1. Mg₃SeTe₂ (Cc, no. 9): hybrid DFT (HSE06) E_form -1.16 eV per atom
2. Hf3Ti2C5 (Immm): MACE-MPA-0 (machine-learned potential) E_form -0.92 eV per atom
3. MgGa₈ (I4/mmm, no. 139): hybrid DFT (HSE06) E_form 0.01 eV per atom
4. Zr₃TiB₂ (Cm, no. 8): DFT (r2SCAN) E_form -0.47 eV per atom
5. CoCu3 (C2/m): DFT (r2SCAN) E_form 0.12 eV per atom
6. Au₂Rh₂Ge₂Se₇S (Cm, no. 8): DFT (r2SCAN) E_form -0.34 eV per atom
7. EuRu2As2 (I4/mmm): DFT (r2SCAN) (remark: doubtful: it includes the strain energy of another functional's geometry) E_form -0.80 eV per atom
8. Sr4Ca4Si3Ge (I4mm): SevenNet-l3i5 (machine-learned potential) E_form -0.46 eV per atom
9. Rh₃Pt₁₂Cu (P4/mmm, no. 123): TM E_form -0.03 eV per atom
10. ZrMnCu₄ (F4̄3m, no. 216): DFT (LDA) E_form 0.01 eV per atom
11. CoFCl (P2₁/m, no. 11): DFT (r2SCAN) (remark: doubtful: it includes the strain energy of another functional's geometry) E_form -1.59 eV per atom
12. Ta2MoMnRu2 (I4mm): DFT-PBEsol E_form -0.12 eV per atom
13. Mn₃P (Cmcm, no. 63): DFT (r2SCAN) (remark: not the ground state) E_form -0.27 eV per atom
14. Tl₃AsO₄ (P6₃, no. 173): DFT-PBEsol E_form -1.07 eV per atom
15. Cu₃Al₄ (R3m, no. 160): PET-OMat-S (machine-learned potential) E_form -0.06 eV per atom
16. Y2Ni6AlTl3 (C2/m): DFT-PBEsol E_form -0.19 eV per atom
17. Y2CuGa (P4/mmm): hybrid DFT (HSE06) (remark: doubtful: it includes the strain energy of another functional's geometry) E_form -0.47 eV per atom
18. MgZrCo (Cmcm, no. 63): DFT (r2SCAN) E_form -0.13 eV per atom
19. In₄Sn₃O₁₂ (P1, no. 1): MACE-MPA-0 (machine-learned potential) E_form -1.75 eV per atom
20. Ag₂BiInS₄ (Pmn2₁, no. 31): DFT-PBEsol (remark: doubtful: it relaxed to a cell whose proportions differ from the given one's by over 8%) E_form -0.29 eV per atom
21. Ru₃IrS₈ (R3̄, no. 148): hybrid DFT (HSE06) (remark: doubtful: it includes the strain energy of another functional's geometry) E_form -0.68 eV per atom
22. Be₂HgZnTe₂Se₂ (Cm, no. 8): MACE-MPA-0+D3(BJ) (machine-learned potential) E_form -0.34 eV per atom
23. BaMg₂AgZn (I4mm, no. 107): optB86b-vdW (remark: doubtful: it includes the strain energy of another functional's geometry) E_form -0.21 eV per atom
24. NbSn3S8 (P2/m): r²SCAN+D3(BJ) E_form -0.72 eV per atom
25. NaCrF6 (Fm-3m): DFT-PBEsol E_form -2.45 eV per atom
26. Au₈Zn₂Sn (C2/m, no. 12): PET-OMAD-S (machine-learned potential) E_form -0.13 eV per atom
27. Hf₂TiTe₆ (C2/m, no. 12): optB88-vdW (remark: doubtful: it includes the strain energy of another functional's geometry) E_form -0.80 eV per atom
28. MgNi₆As₃P (P6̄m2, no. 187): DFT-PBEsol E_form -0.43 eV per atom
29. In8AlGaP6Sb4 (C2): DFT-PBEsol (remark: doubtful: it relaxed to a cell whose proportions differ from the given one's by over 8%) E_form -0.13 eV per atom
30. Cs₄KH₅ (R3̄m, no. 166): GAM (remark: doubtful: it includes the strain energy of another functional's geometry) E_form -0.08 eV per atom
31. Cd₄ZnHgS₆ (Cm, no. 8): DFT (LDA) E_form -0.65 eV per atom
32. Ba₂HfZr₂O₈ (C2/m, no. 12): MACE-MPA-0 (machine-learned potential) E_form -3.42 eV per atom